Computed values

With optB88-vdW//rev-vdW-DF2, we obtain for HCOOH adsorbed on Ru(10-15) precovered with 1.2 dmpd per nm² (1.69 nm² cell, dmpd: 2,4-dimethylpentadienyl) (remark: the same calculation in rev-vdW-DF2 missed its lab check on clean surfaces; an adsorbed state may be short-lived; the clean surface's cell may differ in width) a change in adsorption energy from the clean surface (positive if weaker) of -0.03 eV.